First-principles data

r2SCAN+rVV10 run on amorphous SiO2 with 4.1 OH per nm², reaction [C6H4N3]* + MoCl5 → Cl* + [C6H4N3]MoCl4 at a full inhibitor layer of benzotriazole (bound by benzotriazole + OH* → C6H4N3* + H2O; 2.1 per nm²), 1.45 nm² cell (remark: not checked against measurements; from a constrained structure, not a true saddle; one patch of a glass that a learned potential made; the slab has a lower form) finished: transition-state energy (relative to the separated reactants) = 1.05 eV, activation barrier (from the adsorbed state) = 2.01 eV
optB88-vdW//r2SCAN+rVV10 run on amorphous Al₂O₃ with 7.2 OH/nm², reaction O-H* + Ru(tmm)(CO)3 → O-Ru(CO)3(tmm·H)* (Ru(tmm)(CO)3 = tricarbonyl(trimethylenemethane)ruthenium) at a full inhibitor layer of (dimethylamino)trimethylsilane (bound by SiMe3(NMe2) + H* → SiC3H9* + C2H7N; 2.7 per nm²), less one molecule per cell,, 1.11 nm² surface unit cell (remark: not checked against measurements; one patch of a glass that a learned potential made; the slab has a lower form) finished: transition-state energy (relative to the separated reactants) = 0.30 eV, activation barrier (from the adsorbed state) = 1.25 eV, shift of the transition-state energy by the inhibitor (inhibited less uninhibited surface, each at its best site) = -0.09 eV, reaction energy (from the separated reactants to the adsorbed products) = -0.75 eV
r2SCAN+rVV10 run on Ru(0001) (clean surface), reaction RuCp2 → C10H9Ru* + H* (by C-H scission; RuCp2 = bis(cyclopentadienyl)ruthenium) at a full inhibitor layer of butylphosphonic acid (bound by BuPO3H2 → PC4H10O3* + ½ H2; 5.7 per nm²), 1.57 nm² surface unit cell (remark: not checked against measurements; a structure isn't fully relaxed; an inhibitor lifts off the surface, over an unknown barrier; from a constrained structure, not a true saddle; includes a rearrangement of the surface; the inhibitors move aside, over an unknown barrier; the reference layer relaxed to a lower form) finished: transition-state energy (relative to the separated reactants) = 4.63 eV, activation barrier (from the adsorbed state) = 5.19 eV, shift of the transition-state energy by the inhibitor (inhibited less uninhibited surface, each at its best site) = 6.71 eV
r2SCAN+rVV10 run on amorphous Si₃N₄ surface with 4.3 NH₂ nm⁻² and 4.3 NH nm⁻², reaction [C5H7O2]* + MoCp2H2 → H* + [C5H7O2]MoH(C5H5)2 (MoCp2H2 = bis(cyclopentadienyl)dihydridomolybdenum) at a full inhibitor layer of acetylacetone (enol) (bound by Hacac + NH2* → C5H7O2* + NH3; 3.4 per nm²), less one molecule per cell,, 1.16 nm² surface unit cell (remark: not checked against measurements; a higher saddle may lie on the way; a spectator ligand has slipped on or left its metal; an unconfirmed saddle; its edge-sharing tetrahedra may be unusually reactive; one patch of a glass that a learned potential made; the slab has a lower form) finished: transition-state energy (relative to the separated reactants) = 3.94 eV, activation barrier (from the adsorbed state) = 4.68 eV